intermetallic Hf$_{2}$FeIn(110) slab [P4/mmm], film 4.3 angstroms in thickness
functional: r2SCAN
surface energy γ: 1.50 J m⁻²

AuCoF6 [P-1], sheet, 1 layer
functional: HSE06
calculated energy band gap: 3.45 eV

intermetallic PtIn$_{2}$(311) slab [Fm-3m], film 5.8 angstroms in thickness
functional: HSE12
work function Φ: 4.33 eV

ordered Mg$_{2}$SeI$_{1.5}$Br$_{0.5}$ [Cm]
functional: r²SCAN+D3(BJ)
ρ: 4.357 g/cm^3
average distance from each atom to its closest neighbor: 2.771 Å
a: 21.16 Å
cell parameter along the b axis: 3.971 Å
lattice parameter c: 6.863 Å
interaxial angle β in the conventional cell: 108.9 °